[HSE06 hybrid DFT] TaWMo2C4 in #10: calculated band gap = 0.00 eV
[DFT (PBEsol)] RbLiCdO2 in #156 (remark: without LO-TO splitting): top optical phonon = 496 cm-1
[r2SCAN meta-GGA] FeCu2Al4 in I4/mmm: volume = 13.7 Å³/atom
[PET-OMat-S (machine-learned potential)] AgHgInSe3 in #8: shear modulus (Hill average) = 13.67 GPa, Young's modulus (Hill average) = 37.05 GPa, Poisson's ratio (Hill average) = 0.355, longitudinal speed of sound in a polycrystal = 3.143 km/s, transverse speed of sound in a polycrystal = 1.489 km/s, elastic Debye temperature = 161.2 K
[DFT (PBEsol)] CsAlC2S2O4 in P-1: hole mass (harmonic mean over directions) = 1.623 m_e, highest zone-centre vibration of the computed cell = 1457 cm⁻¹
[r²SCAN+SOC] HfAu2Ga in P4/mmm: density of states within about 0.2 eV of the Fermi level = 0.629 states/eV per atom, mean Fermi velocity = 5.159 10⁵ m/s
[r2SCAN meta-GGA] Ni2VPO7 in #8 (remark: without LO-TO splitting): top optical phonon = 1082 cm-1
[LAK] α-ditungsten carbide in #164 (remark: doubtful: it includes the strain energy of another functional's geometry): energy of formation = 0.09 eV/atom; vs lab value: formation enthalpy -0.0912 eV/atom (298 K)
[HSE06 hybrid DFT] Rb3Ag2I5 in #71: calculated smallest direct gap = 3.521 eV
[r2SCAN meta-GGA] YTi2Al9 in P-3m1: density = 3.564 g/cm³, mean distance to the nearest neighbour = 2.791 Å, lattice constant a = 5.747 Å, lattice constant c = 6.964 Å, mean distance from Y to its 12 nearest neighbours = 2.903 Å, mean distance from Ti to its 12 nearest neighbours = 2.845 Å
[rVV10] LaBrI2 in #63, -1.5% (010) biaxial strain: calculated smallest direct gap = 2.183 eV
[HSE06 hybrid DFT] Zn4InHg3Al4 in #107: calculated band gap = 0.00 eV
[DFT (PBEsol)] BaHfSb2 in #12: density of states within about 0.4 eV of the Fermi level = 0.277 states/eV per atom, highest zone-centre vibration of the computed cell = 149.8 cm⁻¹
[r2SCAN meta-GGA] Ga4Al2N4SbP in #8: mean distance from P to its 4 nearest neighbours = 2.347 Å, mean distance from Sb to its 4 nearest neighbours = 2.512 Å
[HSE06 hybrid DFT] LiCd2GaS4 in #121, biaxially strained by +3% in the (001) plane, cell otherwise fixed: calculated smallest direct gap = 2.877 eV, energy relative to the unstrained cell = 12.88 meV/atom, mean in-plane stress, positive in tension = 2.832 GPa
[HSE06 hybrid DFT] InGa2AlAs4 in #25, -0.8% (001) biaxial strain: longest distance from As to its first shell of neighbours = 2.605 Å, strain normal to the (001) plane = 0.737 %
[DFT (PBEsol)] Lu2CrO6 in #121: static permittivity = 12.8
[M06-HF] Cs2YbCl4 in #139, at a pressure of 3 GPa (remark: 4f levels left out): calculated band gap = 11.12 eV
[HSE06 hybrid DFT] K2PtAs2 in #63, at the lattice parameters of K2PtP2 (remark: without LO-TO splitting): top optical phonon = 301 cm-1
[HSE06 hybrid DFT] ordered InP0.2Sb0.8 in #160, +3% (0001) biaxial strain (remark: doubtful: the gap is so narrow that the bands may be crossed or inverted): calculated smallest direct gap = 0.141 eV
[B3LYP] Ruddlesden-Popper Ba2ZrO4: calculated smallest direct gap = 5.165 eV
[r²SCAN+rVV10+SOC] AgSr2Br5 in C2/c: calculated smallest direct gap = 2.778 eV
[optB86b-vdW] VWCu2 in Cmmm: energy of formation = 0.25 eV/atom
[DFT (PBEsol)] KMg4P3 in #123: density = 2.040 g/cm³, mean distance to the nearest neighbour = 2.688 Å, lattice constant a = 4.320 Å, lattice constant c = 10.00 Å, mean distance from the P site to its first shell of neighbours = 2.611 Å
[HSE06 hybrid DFT] Mo4ZnGaC2 in #187: calculated band gap = 0.00 eV
[rVV10] MgVI3Br in #12: volume = 32.0 Å³/atom
[r²SCAN+D4] Ac3O4Br in P4/mmm: mean electronic relative permittivity = 3.920, long-wavelength refractive index (mean over directions) = 1.980, birefringence (extraordinary less ordinary index) = -0.103
[HSE06 hybrid DFT] NaRhS2 in #166: volume = 17.5 Å³/atom
[HSE06 hybrid DFT] Ta5V in P4/mmm, -3% uniaxial strain along [110] (remark: without LO-TO splitting): top optical phonon = 225 cm-1
[DFT (PBEsol)] Ta3Tl in #123, at a pressure of 1.5 GPa: lowest optical phonon at the zone centre (negative if imaginary) = 109.7 cm⁻¹
[DFT (PBEsol)] Hf2VPt in #123: density of states within about 0.2 eV of the Fermi level = 0.983 states/eV per atom, mean Fermi velocity = 3.612 10⁵ m/s, Drude plasma energy (mean over directions) = 5.013 eV, Drude plasma energy (in the basal plane) = 5.361 eV, Drude plasma energy (along c) = 4.231 eV, resistivity times mean free path, ρλ (mean over directions) = 8.466 10⁻¹⁶ Ω m²
[B3PW91] CsKSb2O4 in #5: volume = 24.4 Å³/atom